According to binary-encounter-Bethe (BEB) theory on G0W0 levels//ωB97X-D3(BJ), gaseous CdH (name: cadmium monohydride) (remark: this method missed its lab check) has a maximum of the total ionization cross section σ_ion(E) for electron collisions of 5.55 Å².